Simulation summary

When N on O's site in amorphous In-Ga-Zn oxide (In:Ga:Zn = 2:1:3) (at an O site originally bonded to Zn at 1.98 Å, Zn at 2.02 Å, In at 2.07 Å, In at 2.23 Å) is calculated with r2SCAN meta-GGA (remark: a learned potential made the glass; not checked against measurements, and a related check on crystals missed; one site in one model), the reaction energy of filling the O vacancy (negative if favourable) (from ½N2, charge 0 when empty and -1 when filled, Fermi level at the conduction band minimum) is 0.70 eV and the reaction energy of filling the O vacancy (negative if favourable) (from ½N2, charge +2 when empty and -1 when filled, Fermi level at the conduction band minimum) is 0.02 eV.
When rutile TiO2 with 2 La for Ti and 1 O vacancy in 8 formula units (lowest arrangement found, (110) film at +2% biaxial strain, space group P1, the ideal rutile cell's axes a ≤ b, single domain at 0 K and fixed strain) is calculated with DFT-LDA (remark: the same calculation in r2SCAN+rVV10 missed its lab check; the rutile cell is partly reconstructed; for one orientation of the dopants; undoped rutile TiO2 comes out much too soft), the permittivity between fields of ±1 MV/cm (normal to the film) is 13.5, the polarization induced by 1 MV/cm (normal to the film) is 1.11 μC/cm² and the energy density stored at 1 MV/cm (normal to the film) is 0.55 J/cm³.
When gaseous W(CO)(N2) (name: carbonyl(dinitrogen)tungsten) is calculated with PBE0-D3(BJ)//ωB97X-D3(BJ) (remark: the singlet is spin-contaminated, so the true gap may differ much; a ground state's spin is unsure), the electronic energy of the singlet relative to the quintet is 0.47 eV.
When Ptᵢ in β-Si₃N₄ (total magnetic moment 1 μB for q = +1 and 0 μB for q = 0) is calculated with DD-r²SCAN (remark: the carrier changes its orbital on the way; one vibration describes it poorly; such barriers missed their lab check, and real ones can be far lower), the Marcus capture barrier (hole capture at charge 0) is 0.29 eV.